Simulation summary

formula & space group & functional & shear modulus [GPa] & E-modulus [GPa] & Poisson's ratio σ & density [g/cc] & inverse volume compressibility [GPa] & A^U & measured \\
\hline
ZrFe4Si2 & Pnnm, No. 58 & DFT-r2SCAN & 75.3 & 193 & 0.28 & 6.55 & 148 & 0.99 & ZrFe4Si2 (P42/mnm): density 6.63 g/cm³ \\
Y5Si2Sb2 & Cmce, No. 64 & r2SCAN+rVV10 & 39.0 & 97.5 & 0.25 & 5.32 & 64.3 & 0.73 & - \\
MgAu6Sn & P4/mmm, No. 123 & DFT-r2SCAN & 9.6 & 28.0 & 0.46 & 15.1 & 115 & 1.5 & - \\
Ni3RhPd & P-1, No. 2 & DFT-r2SCAN & 88.0 & 232 & 0.32 & 10.4 & 212 & 0.78 & - \\
V6Cr2Ga & C2/m, No. 12 & DFT-r2SCAN & 64.3 & 164 & 0.27 & 6.64 & 119 & 0.20 & - \\
BaCuMg2Se4 & Cmcm, No. 63 & DFT-r2SCAN & 19.6 & 52.4 & 0.34 & 4.96 & 52.7 & 0.84 & - \\
Ba5Ge2N6 & C2/c, No. 15 & DFT-r2SCAN & 25.2 & 67.2 & 0.34 & 5.78 & 65.1 & 0.98 & - \\
MgNi2Zn2 & P4/mbm, No. 127 & DFT-r2SCAN & 53.2 & 140 & 0.31 & 6.87 & 126 & 0.89 & - \\